formula  system  functional  remark  Ge 2p core-level shift (CLS) referenced to the ideal bulk crystal [eV]
diamond-cubic germanium  complex formed by a substitutional P dopant and a substitutional As dopant, at the measured lattice, charge 0, atom: Ge with 1 P at 2.33 Å and 3 Ge at 2.44 to 2.46 Å, 2.3 Å from the defect  HSE06 ΔSCF on r2SCAN geometries  such values missed their lab check; one k-point can split like atoms by about 0.3 eV  0.14